Calculated properties

pristine (010) facet of Pnma NiSi (smallest lattice constant b), Cl atom (bonded to W) of intact adsorbed WCl5, θ = 0.89 nm⁻² / r2SCAN+rVV10 (remark: the thin slab distorts; the surface is metastable, as it has a lower form; at best metastable, as a reacted form is lower) / interatomic distance between bonded Cl and W atoms 2.31 Å / vertical offset Δz from the highest non-H atom of the pre-adsorption surface 4.1 Å